Computed values

RPBE on rescaled r2SCAN geometries gives a freestanding 1.14-nm-thick (100)-oriented thin film of Rh (rhodium metal) (Fm-3m, no. 225) (6-atomic-layer slab, ordered Cl adsorption on the top side at a coverage of 6.9 × 10¹⁴ atoms/cm²) (remark: not checked against measurements) an adsorption energy per Cl atom relative to ½ Cl2 (negative = bound, no ZPE) of -1.61 eV.

r2SCAN + one-dimensional multiphonon theory with HSE06 coupling gives interstitial N in alpha-Al2O3 (R-3c) (net spin 1 μB at charge 0 and 0 μB at charge -1, in a metastable form at charge -1) (remark: such values missed their lab check badly, and real capture can be far faster) a direct MPE electron capture cross section at room temperature (initial charge 0) of 1.1e-22 cm².

r2SCAN+rVV10 gives a short-circuited Ru(0001)/Hf0.5Zr0.5O2(111)/Ru(0001) capacitor with a polar Pca2_1 film (6 cation planes thick, ordered alloy, hcp Ru strained to fit the film, abrupt single-domain model, polarization counted from cubic fluorite, with Sr in place of all the outermost cations and 1 O removed for each outermost cation at its top interface, polarized away from the top interface, polarity named as it started, at the interface that the polarization points away from) (remark: not checked against measurements; the film didn't stay uniform, so its phase and any polarization are only the starting ones; the film reconstructed here) an interplanar distance from the film's interfacial cation layer to the nearest electrode plane of 3.08 Å, an intralayer buckling of the electrode's 1st layer of 0.13 Å and a Bader charge per unit area of the electrode half nearer the interface of -0.01 e/nm².

LAK on r2SCAN geometries gives an O atom (bonded to 3 In and 1 Zn; 2.40 Å from the defect) at interstitial H (charge +1; as a hydroxyl; nearest metals In at 2.6 Å, In at 2.7 Å, In at 2.7 Å, In at 2.8 Å and In at 2.9 Å) in amorphous In-Zn-O with In:Zn = 1:1 (remark: such values missed their lab check; a learned potential made the glass) a ¹⁷O C_Q of -1.78 MHz.

r2SCAN+rVV10 gives the reaction Ge-S + NH3 → Ge-NH2 + H-S of one molecule with one Ge-S bond in amorphous GeS2 (at one 2.42 Å bond picked for a low product, with the attacked Ge bonded to 2 S, and the leaving S to 2 Ge at an angle of 89° to the bond) (remark: a learned potential made the glass; the highest of 2 saddles; includes a lasting rearrangement of the glass) a ZPE correction to the barrier measured from the separated reactants (free gas and empty glass) of -0.04 eV.

DD-PBE0 on HSE06 geometries predicts that a boron-on-silicon substitution adjacent to a chlorine-on-carbon substitution in 4H-silicon carbide (P6_3mc, no. 186) (polytype: 4H, defect charge: +1, total spin: 1/2, C site: hexagonal, Si site: quasi-cubic, approx. defect point group: C1) has a net unpaired spin on all boron atoms combined of 0.03 electrons, a net unpaired spin on all carbon atoms combined of 0.27 electrons, a net unpaired spin on all chlorine atoms combined of 0.02 electrons and a net unpaired spin on all silicon atoms combined of 0.69 electrons.

HSE06 on r2SCAN geometries gives an O atom (bonded to 5 In; to 4 In without the defect; 2.82 Å from the defect) at an O vacancy (charge 0; the missing O was bonded to 4 In; nearest metals In at 2.0 Å, In at 2.1 Å, In at 2.2 Å, In at 2.6 Å and Ga at 3.5 Å) in amorphous indium gallium zinc oxide with an atomic ratio of In:Ga:Zn = 3:1:2 (remark: such values missed their lab check; a learned potential made the glass; includes a lasting rearrangement of the glass) a ¹⁷O C_Q of 1.59 MHz.

r2SCAN+rVV10//rev-vdW-DF2 gives the dissociation of adsorbed CH3CH2I into adsorbed C2H5 and I on PF3-precovered Ru(0001) (2.9 PF3 per nm²) (lateral cell area: 1.02 nm²) (remark: not checked against measurements) a reaction energy for separately adsorbed reactants and products of -1.76 eV.

HSE06 on r2SCAN geometries predicts that an O atom (bonded to 1 In and 3 Zn; 3.14 Å from the defect) at interstitial H (charge -1; as H on metal; nearest metals Zn at 1.6 Å, Zn at 1.9 Å, In at 2.0 Å, Zn at 2.2 Å and In at 3.4 Å) in amorphous indium gallium zinc oxide with an atomic ratio of In:Ga:Zn = 5:1:6 (remark: such values missed their lab check; a learned potential made the glass; usually not the lowest form at this charge; the sign means little, as η is near 1) has a ¹⁷O C_Q of -1.97 MHz.

r2SCAN with HSE06 band edges gives a palladium-on-indium substitution in InAl3As4 (P-43m, no. 215) (ordered alloy, under the most favorable growth conditions for the defect, Δμ_Pd = -0.75 eV and Δμ_In = -0.64 eV relative to the elemental phases) (remark: the defect may not keep this charge in a larger cell; not checked against measurements) a formation energy E_f of the defect with charge +3 for a Fermi level at the top of the valence band of 2.33 eV.

optB88-vdW//rev-vdW-DF2 gives the elementary step CH3CH(CH3)OH* → CH3CH(CH3)O* + H* over Mo(110) in the presence of 1.7 adsorbed PhEt molecules per nm² (1.75 nm² cell, PhEt: ethylbenzene) (remark: the same calculation in rev-vdW-DF2 missed its lab check on clean surfaces' barriers; the search may have missed a lower arrangement of the layer; any barrier to entering the layer is left out) a saddle-point energy with respect to the gaseous reactant of -0.65 eV.

r2SCAN on HSE06 geometries predicts that a sulfur-on-oxygen substitution adjacent to a sulfur-on-oxygen substitution in monoclinic hafnia (P2_1/c, no. 14) (charge +1, spin 1/2, on the O site with 3 Hf at a mean 2.08 Å and the O site with 3 Hf at a mean 2.08 Å, about C1 symmetry, nucleus: S with 4 Hf at 2.40 to 3.08 Å and 1 S at 2.54 Å, part of the defect, 2.54 Å from the atom with the most spin) (remark: this charge is never the stable one; the isotropic part lacks core polarization) has a ³³S hfcc a_iso of 95.8 MHz and a ³³S anisotropic hf interaction constant b (A_parallel = a_iso + 2b) of 27.3 MHz.